Calculated properties

When Ir<sub>4</sub>Si (space group Cmmm, No. 65) is calculated with r2SCAN meta-GGA, the heat of formation is -0.1 eV/atom.
We ran Boltzmann transport with scattering in proportion to the density of states (r2SCAN's bands fitted to HSE06's, with spin-orbit coupling) on ZnSb<sub>2</sub> (space group P4<sub>1</sub>2<sub>1</sub>2, No. 92) (temperature: 600, bands: hse06, doping: 19) and found that its thermoelectric power for 10¹⁹ electrons/cm³ at 600 K in the DOS scattering model is -374 μV/K and its Seebeck coefficient at 600 K and a hole concentration of 10¹⁹ cm⁻³ (scattering rate proportional to the DOS) is 281 μV/K.
We ran Boltzmann equation in PET-MAD, on a structure that the potential relaxed and DFT didn't on YGeSbO<sub>6</sub> (space group P312, No. 149) (temperature: 300) and found that its wave-like tunneling fraction of κ<sub>L</sub> at 300 K from the Boltzmann transport equation with a machine learning potential is 1.65 %, its proportion of heat-carrying phonon scattering due to 4-phonon interactions at 300 K (Peierls-Boltzmann equation, machine-learning force field) is 2.1 %, its κ-weighted median phonon MFP (MLIP, BTE, 300 K) is 45.9 nm, its MLIP lattice thermal conductivity in the a direction at 300 K from the phonon BTE is 15.17 W/mK, its lattice contribution to the thermal conductivity along b at 300 K (Boltzmann transport, ML interatomic potential) is 15.17 W/mK and its c-axis phonon thermal conductivity κ<sub>ph</sub> at T = 300 K (Boltzmann transport equation, MLFF) is 11.01 W/mK.
We ran r2SCAN meta-GGA on Ta<sub>2</sub>MoSi<sub>6</sub> (space group C222, No. 21) and found that its net magnetic moment μ is 0.0 Bohr magnetons per atom.
When NaNbS<sub>2</sub> (space group P6<sub>3</sub>/mmc, No. 194) is calculated with G₀W₀@r2SCAN, with spin-orbit coupling where it matters, at 300 K, the conduction-band density of states mass from G₀W₀ is 2.26 mₑ.
We ran r2SCAN with the gap of HSE06, with independent particles on Ag<sub>6</sub>Zn<sub>3</sub>Si<sub>5</sub>Te<sub>12</sub> (space group R3, No. 146) and found that its maximum refractive index over all polarization directions at a wavelength of 1550 nm is 3.23.
We ran r2SCAN meta-GGA on Ti<sub>2</sub>NbB<sub>6</sub> (space group R-3m, No. 166) and found that its calculated E<sub>g</sub> is 0.0 eV.
We ran r2SCAN+rVV10 on elpasolite K<sub>2</sub>LiAlH<sub>6</sub> and found that its heat of formation is -0.4 eV/atom.